At the HSE06 level, an iron interstitial defect in GaAs (gallium arsenide) (charge +1, spin 3/2, about C3v symmetry, nucleus: As with 4 Ga at 2.39 to 2.46 Å, 5.01 Å from the atom with the most spin) (remark: the isotropic part lacks core polarization; in a test radical the isotropic part was over 25% off the all-electron value) shows a principal ⁷⁵As hyperfine value (smallest in size) of 4.66 MHz, a principal ⁷⁵As hyperfine value (middle in size) of 4.66 MHz and a principal ⁷⁵As hyperfine value (largest in size) of 6.81 MHz.